Computed values

methylated amorphous SiO2 (a model of SiOCH), with 2.8 Si-CH3 and 1.4 OH per nm², carrying the product of O-H* + Ru(tmm)(CO)3 → O-Ru(CO)3(tmm·H)*, reaction Ru(CO)3(tmm·H)* + H2 → Ru(CO)2(tmm·H)(H2)* + CO, 10 Pa gas pressure, 1.45 nm² cell by transition-state theory on optB88-vdW//r2SCAN+rVV10 (remark: not checked against measurements; a lower path may exist; one patch of a glass that a learned potential made; the precursor's own reaction is doubtful; the slab may have a lower form; with estimated vibrations) → log10 of the net rate per site in s⁻¹ at 150 °C, ignoring competing reactions -16.0, log10 of the net rate per site in s⁻¹ at 250 °C, ignoring competing reactions -12.4, log10 of the net rate per site in s⁻¹ at 350 °C, ignoring competing reactions -10.0, log10 of the net rate per site in s⁻¹ at 450 °C, ignoring competing reactions -8.2
cleavage of the Si–N bond of the silicon nitride cluster model Si(NH$_{2}$)$_{2}$(OH)-N(SiH$_{3}$)$_{2}$ by HF in aqueous solution, microsolvated by 3 extra waters, 1 mol/L etchant, associative route by ωB97M-V/SMD//B3LYP-D4 (remark: this method missed its lab check) → electronic energy ΔE of the third reaction intermediate (adduct) measured from the separated reactants -148.9 kJ mol⁻¹, ΔE$_{el}$(TS4, H transfer) vs. separated reactants -74.3 kJ mol⁻¹, ΔE$_{el}$ for separated reactants → Int4 (adduct) -78.6 kJ mol⁻¹, electronic energy of the fifth transition state relative to the separated reactants (H transfer) -68.0 kJ/mol, electronic energy of adduct intermediate I5 measured from the separated-reactant limit -88.7 kJ mol⁻¹, electronic energy of the sixth transition state relative to the separated reactants (Si-N breaks) -82.8 kJ/mol
cleavage of adsorbed CH$_{2}$NH into adsorbed CHNH and one H adatom on the Si-terminated (021) face of TiSi$_{2}$ in the C49 structure (lattice constants ordered a < c < b) by rev-vdW-DF2 (remark: this method missed its lab check) → transition-state energy referenced to the vapour-phase reactant -1.13 eV
H elimination from adsorbed cyclo[C(CH$_{2}$CH$_{3}$)(SiH)CHCHCHCH] to adsorbed cyclo[C(CH$_{2}$CH$_{3}$)(Si)CHCHCHCH] plus adsorbed H on the Si-terminated CoSi$_{2}$(111) surface by rev-vdW-DF2 → Si-H bond length in the transition state (breaking bond) 1.85 Å, magnitude of the imaginary frequency at the transition state in the rigid-slab approximation 132 cm^-1, Bader charge on the adsorbate in the transition state (net) 0.09 e, ZPE(TS) − ZPE(reactant state) -0.08 eV
clean Ir(111), surface Ir atom (bonded to 9 Ir, and to In of the adsorbate; level with the adsorbate-free surface's top heavy atom; one of 3 alike) beside reacted InMe3 (split into CH3In (on Ir) and 2 × CH3 (on Ir)), at a coverage of 0.98/nm² by r2SCAN+rVV10 (remark: other products may be lower) → shortest Ir–Ir bond 2.66 Å, largest bond length d(Ir–Ir) 2.78 Å, d(Ir–In_ads) 2.72 Å
an O vacancy with added N near the interface of amorphous SiO2 on amorphous InGaZnO4, 1.2 Å into the amorphous InGaZnO4 from interface 2 by HSE (remark: one site in one model; this method missed its lab check) → (0/-1) charge transition level above the VBM of amorphous InGaZnO$_{4}$ 1.31 eV
rutile cell of 8 TiO$_{2}$ formula units with 1 Ti replaced with Ca and 1 O atom removed, minimum-energy configuration among those examined, no residual stress, sp. gr. Cm, rutile parent-cell axes (a ≤ b) by GGA-PBEsol (remark: not checked against measurements) → lattice constant a 4.806 Å, lattice parameter b 4.806 Å, lattice parameter c 3.001 Å, cell volume per formula unit 34.38 Å³, maximum lattice angle deviation from 90° 7.2 degrees
clean Mo(110), C atom (in C4H10AlO; bonded to 3 H and C; 3.7 Å above the adsorbate-free surface's top heavy atom) of reacted AlMe2(OiPr) (split into C4H10AlO (on Mo) and CH3 (on Mo)), at a coverage of 0.89/nm² by PBEsol ΔSCF on r2SCAN+rVV10 geometries (remark: not checked against measurements; other products may be lower) → core-level C 1s binding-energy shift (relative to C bonded to 3 H and C in gaseous AlMe2(OiPr), after adding the adsorbate-free surface's work function) -0.44 eV
Si-I, Se-vacancy complex ($\mathrm{Se_{Si}}$–$\mathrm{V_{Si}}$), charge +1, spin 1/2, about Cs symmetry, nucleus: Si with 4 Si at 2.35 to 2.36 Å, 5.89 Å from the atom with the most spin by PBEsol on HSE06 geometries (remark: the isotropic part lacks core polarization) → ²⁹Si isotropic hf coupling (A$_{xx}$ + A$_{yy}$ + A$_{zz}$)/3 -12.7 MHz, anisotropic part b of the silicon-29 hyperfine interaction (where A∥ = a + 2b) -1.58 MHz
polar orthorhombic (Pca21) Hf0.5Zr0.5O2 with Al on 6.25% of the cation sites, compensating vacancies on 1.56% of the O sites and uncompensated vacancies on 1.56% of the O sites, stress-free, one quasi-random Hf15Zr15Al2O62 cell, single domain, axis 1 the long one and 3 along the polarization as counted from fluorite by GGA-PBEsol (remark: not checked against measurements) → d$_{33}$ -2.7 pm/V, d$_{31}$ -4.5 pm/V, d$_{32}$ -1.3 pm/V, d$_{15}$ -8.3 pm/V, d$_{24}$ 13.1 pm/V, d$_{33,f}$ with in-plane substrate clamping, along c -4.32 pm/V
theta-Al$_{2}$O$_{3}$, Al vacancy ($\mathrm{V_{Al}}$), charge +1, spin 1, on the Al site with 4 O at a mean 1.77 Å, about C1 symmetry, nucleus: O with 4 Al at 1.80 to 2.04 Å, 2.63 Å from the atom with the most spin by r2SCAN on HSE06 geometries (remark: the state is in doubt; in a test radical the isotropic part was over 25% off the all-electron value) → ¹⁷O A$_{iso}$ -4.19 MHz, A$_{dip}$(¹⁷O) (A∥ = A$_{iso}$ + 2A_dip) -3.33 MHz
gas-phase reaction [SnMe2]2 → 2 SnMe2 by a collision-limit estimate on ωB97M-V//PBE0-D3(BJ) (remark: not checked against measurements) → upper bound on log10(k∞/s⁻¹) at 200 °C 4.9, upper bound on log10(k∞/s⁻¹) at 300 °C 7.2, upper bound on log10(k∞/s⁻¹) at 400 °C 8.7
pair of neutral Mg and Cl atoms in vacuum, collision: head-on, energy: CM frame, electronic state: lowest found by scalar-relativistic PBE0 (remark: not checked against measurements) → minimum approach distance at an energy of 1000 eV 0.3991 Å, minimum approach distance at an energy of 3000 eV 0.2416 Å
*CH$_{3}$CCH$_{2}$ → *CH$_{2}$CCH$_{2}$ + *H on the Ni/Si-terminated NiSi(111) facet by r2SCAN+rVV10//rev-vdW-DF2 (remark: not checked against measurements) → ΔE of reaction with adsorbates at infinite separation 0.19 eV
amorphous In-Zn oxide (In:Zn = 5:1), O atom (neighbours In at 2.15 Å (which has 6 O), In at 2.18 Å (5 O), In at 2.20 Å (4 O), In at 2.56 Å (6 O); 3.33 Å from the defect) at an O vacancy (charge +1; the missing O was bonded to 3 In; nearest metals In at 2.1 Å, In at 2.5 Å, In at 2.6 Å, In at 3.1 Å and In at 3.3 Å) by HSE06 on r2SCAN geometries (remark: not checked against measurements; a learned potential made the glass; it may ionize in a larger cell; this form is never the stable one in HSE06) → oxygen-17 isotropic hyperfine coupling (HFC) -82.0 MHz, smallest-magnitude principal value of the ¹⁷O hyperfine tensor -71.0 MHz, intermediate-magnitude ¹⁷O A-tensor principal component -72.0 MHz, principal ¹⁷O hyperfine coupling constant of largest magnitude -102 MHz
tetragonal perovskite BaTiO$_{3}$, C interstitial ($\mathrm{C_{i}}$) by DD-RSH-CAM (remark: the perfect host is probably unstable at 0 K; a charge may not be stable; a lower state may be missing; this method missed its lab check) → (2−/1−) double acceptor level above the valence band 4.07 eV, (2−/1−) double acceptor level below the conduction band 0.29 eV
monoclinic HfO$_{2}$, N interstitial adjacent to a N interstitial ($\mathrm{N_{i}}$–$\mathrm{N_{i}}$), charge -1, spin 1/2, about Ci symmetry, nucleus: O with 4 Hf at 2.13 to 2.24 Å, 3.97 Å from the atom with the most spin, mean of 2 alike by DD-PBE0 on HSE06 geometries → ¹⁷O A$_{iso}$ -2.92 MHz, A$_{dip}$(¹⁷O) (A∥ = A$_{iso}$ + 2A_dip) -1.14 MHz, ¹⁷O quadrupole coupling constant 0.57 MHz, Voronoi spin population of the atom 0.007 electrons
gas-phase reaction SiH3(NsBu2) + NH3 → SiH3(NH2) + HNsBu2 by ωB97M-V//PBE0-D3(BJ) (remark: not checked against measurements; the barrier from the reactants' complex may be much higher) → one-step barrier height in enthalpy at 298 K with respect to the free reactants 116.5 kJ mol⁻¹, ΔG‡ (298 K, 1 bar), one step, relative to separated reactants 169 kJ mol⁻¹, ΔG‡ (500 K, 1 bar), one step, relative to separated reactants 204 kJ mol⁻¹, ΔG‡ (700 K, 1 bar), one step, relative to separated reactants 238 kJ mol⁻¹
gaseous YCl3(OH2)⁻, doublet, anion of: aquatrichloroyttrium by ωB97X-D3(BJ) → ZPE correction 0.758 eV, min. harmonic vib. freq. 47 cm^-1, maximum harmonic wavenumber ν̃_max 3809 cm^-1
W adatom (single atom) on defect-free freestanding graphene by RPBE on r2SCAN+rVV10 geometries (remark: not checked against measurements; assumes that the spin changes freely) → through-sheet diffusion barrier from where the atom lands 5.22 eV
a shorted capacitor of polar (Pca21) HfO2 (001) between V-ended VN(111) electrodes, 8 cation planes thick, rock-salt VN strained to fit the film, abrupt single-domain model, polarization counted from cubic fluorite, at the interface that the polarization points toward by r2SCAN+rVV10 (remark: not checked against measurements) → number of contacts per unit area between film O and electrode V atoms 10.2 per nm², minimum O(film)–V(electrode) interatomic distance d$_{min}$ 1.95 Å, average length of interfacial contacts between O atoms of the film and V atoms of the electrode 2.09 Å, number of contacts per unit area between film Hf and electrode V atoms 25.5 per nm², minimum Hf(film)–V(electrode) interatomic distance d$_{min}$ 2.72 Å, average length of interfacial contacts between Hf atoms of the film and V atoms of the electrode 3.14 Å
fragmentation of a free Nb(NH$_{2}$) molecule into Nb⁺ + NH$_{2}$⁻ by inelastic electron scattering by CCSD(T)//ωB97X-D3(BJ) (remark: not checked against measurements; an atom's spin-orbit lowering may be too small) → thermochemical onset at 0 K 9.95 eV
pre-reaction complex of the gas-phase reaction SiCl$_{3}$(CH$_{2}$CH$_{2}$CH$_{3}$) + Si(NH$_{2}$)(OSiH$_{3}$)$_{3}$ → SiCl$_{2}$(NH$_{2}$)(CH$_{2}$CH$_{2}$CH$_{3}$) + SiCl(OSiH$_{3}$)$_{3}$, singlet; second reactant: a molecular model of an amino group on oxide; surface modeled: silicon oxynitride by PW6B95-D3(BJ)//ωB97X-D3(BJ) (remark: not checked against measurements) → ΔH_298 with respect to the isolated reactants -30.9 kJ mol⁻¹
β-Si$_{3}$N$_{4}$(0001) with 6.0 NH$_{2}$/nm² and 6.0 NH/nm², band of the N-H stretch of weakly hydrogen-bonded NH2 bonded to Hf and Si (the lower in wavenumber of 2 such; one mode per cell) at the reacting site after the step N-HfCl3* + NH3 → N-HfCl2(NH2)* + HCl (earlier: HfCl4 binds at N-H and loses Cl as HCl), supercell cross-section 1.5 nm² by GGA-PBEsol (remark: the product may have lower forms) → d$_{avg}$ of the bonds involved in the stretching mode 1.036 Å